First-principles data

formula, symmetry, case, functional, formation energy [eV per atom], observed
fresnoite-type VBa2Si2O8, -, -, PBE+U, -3.23, -
VTa2Ba3O9, "P-3m1, #164", -, PBE+U, -3.34, -
Zr4S3Se5, P3m1, -, rev-vdW-DF2, -1.50, -
NbTiSr2O6, "P4/mmm, #123", -, DFT (PBE), -3.00, -
MgHgSeTe, Pmm2, -, PET-OMat-S (machine-learned potential), -0.60, -
Ni3Co2Fe, "C2/m, #12", -, MACE-MPA-0 (machine-learned potential), -0.03, -
Mn2Lu2O7, "Fd-3m, #227", -, PBE+U, -2.94, -
Ru2Co2GeSi3, "Pm, #6", -, DFT (PBEsol), -0.51, -
Ru2SrCaO6, "Imm2, #44", -, DFT (PBE), -1.81, -
CaPbSn2O6, Pmm2, -, DFT (PBEsol), -1.85, -
Co3Ag, P-6m2, -, PET-OMat-S (machine-learned potential), 0.25, -
B2 ruthenium aluminide, -, -, DFT (PBEsol), -0.63, formation enthalpy = -120 kJ/mol
kesterite-type copper zinc silicon selenide, -, -, DFT (LDA), -0.39, -
Ca6SrSi, "P4/mmm, #123", -, DFT (PBEsol), -0.03, -
indium(I) iodide (InI), "P6_3/mmc, #194", -, PET-OMAD-S (machine-learned potential), -0.43, InI (Cmcm): formation enthalpy = -116.3 kJ/mol (298 K)
AlVO3, "R3c, #161", spins ferromagnetic, DFT (PBE), -2.53, -